Formula	Case	Method	Remark	Result
CH3NH on Al/Ir-terminated IrAl(110)	-	rev-vdW-DF2	-	d_min(N–Al), adsorbate N to surface Al 1.95 angstrom; d_min(N–Ir), adsorbate N to surface Ir 2.20 angstrom; intra-adsorbate C–H bond length 1.10 angstrom; intra-adsorbate C–N bond length 1.47 angstrom; intra-adsorbate N–H bond length 1.02 angstrom
NMe3 adsorbed on amorphous Al2O3 with 7.2 OH per nm²	0.90 intact molecules per nm²	r2SCAN+rVV10	one small patch, and a learned potential made the glass; the surface is metastable, as it has a lower form	d_min(N_ads-Al_surf) 2.10 angstrom; largest-magnitude change in C-N bond length on adsorption (signed) 0.036 angstrom; largest-magnitude change in C-H bond length on adsorption (signed) -0.011 angstrom